{"formula": "Y4Bi2PTe", "sg": "P2/m", "xc": "r²SCAN+rVV10", "ωp [eV]": 3.40, "RMS Fermi velocity [×10⁵ m/s]": 6.87, "ρ0 × λ [×10⁻¹⁶ Ω m²]": 29.5, "minimum plasma frequency [eV]": 3.28, "ωp,max [eV]": 3.47, "figure of merit ρλ along the optimal transport axis [×10⁻¹⁶ Ω m²]": 28.5}
{"formula": "Hf₄Mn₃Cu", "sg": "Pmmm, orthorhombic", "xc": "DFT-r2SCAN", "ωp [eV]": 4.17, "RMS Fermi velocity [×10⁵ m/s]": 3.34, "ρ0 × λ [×10⁻¹⁶ Ω m²]": 10.7, "minimum plasma frequency [eV]": 3.29, "ωp,max [eV]": 5.26, "figure of merit ρλ along the optimal transport axis [×10⁻¹⁶ Ω m²]": 6.69}
{"formula": "CoMnN₂", "sg": "I4̄2d, tetragonal", "xc": "DFT-r2SCAN", "ωp [eV]": 1.87, "RMS Fermi velocity [×10⁵ m/s]": 2.35, "ρ0 × λ [×10⁻¹⁶ Ω m²]": 37.4, "minimum plasma frequency [eV]": 1.84, "ωp,max [eV]": 1.92, "figure of merit ρλ along the optimal transport axis [×10⁻¹⁶ Ω m²]": 36.3}
{"formula": "La₂RuGa", "sg": "P2₁/m, monoclinic", "xc": "DFT-r2SCAN", "ωp [eV]": 3.08, "RMS Fermi velocity [×10⁵ m/s]": 3.41, "ρ0 × λ [×10⁻¹⁶ Ω m²]": 19.1, "minimum plasma frequency [eV]": 2.77, "ωp,max [eV]": 3.25, "figure of merit ρλ along the optimal transport axis [×10⁻¹⁶ Ω m²]": 17.6}
{"formula": "Ti2PdPt2", "sg": "P4/mbm", "xc": "DFT-r2SCAN", "ωp [eV]": 2.91, "RMS Fermi velocity [×10⁵ m/s]": 3.28, "ρ0 × λ [×10⁻¹⁶ Ω m²]": 22.0, "minimum plasma frequency [eV]": 2.44, "ωp,max [eV]": 3.67, "figure of merit ρλ along the optimal transport axis [×10⁻¹⁶ Ω m²]": 16.4}
{"formula": "LaScGe", "sg": "I4/mmm", "xc": "DFT-r2SCAN", "ωp [eV]": 2.07, "RMS Fermi velocity [×10⁵ m/s]": 2.91, "ρ0 × λ [×10⁻¹⁶ Ω m²]": 35.0, "minimum plasma frequency [eV]": 1.38, "ωp,max [eV]": 2.34, "figure of merit ρλ along the optimal transport axis [×10⁻¹⁶ Ω m²]": 27.5}
{"formula": "Fe₄Ni₇Rh", "sg": "P1̄, triclinic", "xc": "DFT-r2SCAN", "ωp [eV]": 4.94, "RMS Fermi velocity [×10⁵ m/s]": 3.92, "ρ0 × λ [×10⁻¹⁶ Ω m²]": 12.2, "minimum plasma frequency [eV]": 4.74, "ωp,max [eV]": 5.26, "figure of merit ρλ along the optimal transport axis [×10⁻¹⁶ Ω m²]": 11.6}
{"formula": "VRh₂Pt₃", "sg": "Fddd, orthorhombic", "xc": "DFT-r2SCAN", "ωp [eV]": 3.92, "RMS Fermi velocity [×10⁵ m/s]": 2.86, "ρ0 × λ [×10⁻¹⁶ Ω m²]": 10.5, "minimum plasma frequency [eV]": 3.43, "ωp,max [eV]": 4.49, "figure of merit ρλ along the optimal transport axis [×10⁻¹⁶ Ω m²]": 8.82}
{"formula": "PrMgRh", "sg": "Pnma, orthorhombic", "xc": "DFT-r2SCAN", "ωp [eV]": 3.47, "RMS Fermi velocity [×10⁵ m/s]": 4.57, "ρ0 × λ [×10⁻¹⁶ Ω m²]": 20.4, "minimum plasma frequency [eV]": 2.90, "ωp,max [eV]": 3.88, "figure of merit ρλ along the optimal transport axis [×10⁻¹⁶ Ω m²]": 15.6}
{"formula": "Sr4Cu3In", "sg": "Pmm2", "xc": "DFT-r2SCAN", "ωp [eV]": 3.33, "RMS Fermi velocity [×10⁵ m/s]": 4.18, "ρ0 × λ [×10⁻¹⁶ Ω m²]": 20.9, "minimum plasma frequency [eV]": 2.33, "ωp,max [eV]": 4.11, "figure of merit ρλ along the optimal transport axis [×10⁻¹⁶ Ω m²]": 14.6}
{"formula": "PdCuP", "sg": "F4̄3m, cubic", "xc": "DFT-r2SCAN", "ωp [eV]": 7.59, "RMS Fermi velocity [×10⁵ m/s]": 8.15, "ρ0 × λ [×10⁻¹⁶ Ω m²]": 7.00}
{"formula": "Sc2CoSn2", "sg": "I41/amd", "xc": "DFT-r2SCAN", "ωp [eV]": 1.62, "RMS Fermi velocity [×10⁵ m/s]": 2.68, "ρ0 × λ [×10⁻¹⁶ Ω m²]": 52.8, "minimum plasma frequency [eV]": 1.51, "ωp,max [eV]": 1.67, "figure of merit ρλ along the optimal transport axis [×10⁻¹⁶ Ω m²]": 49.7}